Computed values

Compound  System  Functional  Remark  ¹H isotropic hyperfine coupling constant [MHz]  ¹H HFCC (smallest-magnitude principal component) [MHz]  Principal hyperfine parameter Aii of ¹H (second largest in magnitude) [MHz]  Strongest principal hyperfine coupling to the hydrogen-1 nucleus [MHz]
amorphous InGaZnO4 with a low mass density of 4.75 g cm⁻³  H atom (neighbours Zn at 1.57 Å (which has 3 O); nearest O at 2.65 and 2.70 Å) with the most spin in its sphere at interstitial H (charge 0; as H on metal; nearest metals Zn at 1.6 Å, Ga at 3.5 Å, Ga at 4.1 Å, Ga at 4.2 Å and In at 4.4 Å)  LAK on r²SCAN geometries  a learned potential made the glass; this form is never the stable one in HSE06  656  653  655  659